First-principles data

Formula & Symmetry & System & Theory & Result \\
\hline
orthorhombic Ti$_2$Fe$_2$NiSi & Ama2, No. 40 & - & r2SCAN & maximum local magnetic moment 2.20 μB; saturation magnetization 0.36 T; magnitude of the spin polarization at the Fermi level 44 %; FM stabilisation energy against the most favourable competing order 10.1 meV per magnetic atom \\
monoclinic SnRu$_2$Se$_2$I$_4$ & C2/m, No. 12 & - & HSE06 & calculated min. direct gap 0.83 eV \\
monoclinic KCuCoO$_3$ & C2/c, No. 15 & - & r2SCAN & max. AM spin splitting 0.66 eV; average AM spin splitting 0.156 eV; energy of the lowest non-altermagnetic order relative to the lowest altermagnetic order 10.0 meV per magnetic atom \\
hexagonal Sc$_3$Be$_3$Al$_2$B & P-62m, No. 189 & - & PBE & calculated density 2.82 g/cc; cohesive energy E$_c$ 4.23 eV/atom; Fermi-level density of states 0.41 per eV per atom \\
orthorhombic CdMn$_2$O$_3$ & Imm2, No. 44 & start: HSE06 & DFT (HSE06) & HSE06 starting-point band gap for G0W0 0.99 eV \\
rhombohedral ScCrF$_6$ & R-3, No. 148 & - & r²SCAN+U & compression modulus 20 GPa \\
monoclinic Ni$_5$Zr$_3$Te$_6$ & Cm, No. 8 & - & r²SCAN+rVV10 & magnetic moment 0.00 μB per atom \\
trigonal LiCr$_2$F$_6$ & P-31c, No. 163 & - & PBE & maximum local magnetic moment 2.96 μB; saturation magnetization 0.80 T; magnitude of the spin polarization at the Fermi level 100 %; FM stabilisation energy against the most favourable competing order 21 meV per magnetic atom \\
hexagonal MoB$_3$P$_5$ & P6$_3$mc, No. 186 & no spin & r2SCAN & compression modulus 163 GPa \\
LaMnSi & P4/nmm & - & r²SCAN with spin-orbit coupling in second variation & orbital magnetic moment of the most magnetic atom (r2SCAN) -0.005 μB \\
MnVO$_3$-I & - & - & HSE06 & calculated min. direct gap 2.08 eV \\
cubic KB$_6$ & Pm-3m, No. 221 & - & PBE & magnetic moment 0.00 μB per atom \\
rhombohedral MgV$_2$H$_6$ & R-3m, No. 166 & - & PBE & average volume per atom 6.7 Å³ per atom \\
hexagonal Li$_2$PdP & P6$_3$/mmc, No. 194 & - & r2SCAN & magnetic moment 0.00 μB per atom \\
hexagonal Na$_5$MgSnSb & P-6m2, No. 187 & - & r²SCAN+rVV10 & calculated density 2.83 g/cc; decomposition energy ΔE$_d$ (compound minus competing phases) 10 meV/atom; cohesive energy E$_c$ 2.13 eV/atom \\
tetragonal LuBi$_2$O$_4$Br & P4/mmm, No. 123 & - & an optimally tuned hybrid (PBE-based) & tuned fraction of short-range exact exchange 37.1 %; Wannier spread Ω of the orbital used for tuning 2.19 Å² \\